First-principles data

DFT (PBE) run on BiLi3Se3 (space group P6_3, No. 173) finished: energy of formation = -0.9 eV/atom
DFT (r2SCAN) run on InBiRa2O5 (space group Cc, No. 9) finished: density = 8.00 g/cm³, energy above competing phases = 72 meV/atom, cohesive energy = 4.47 eV/atom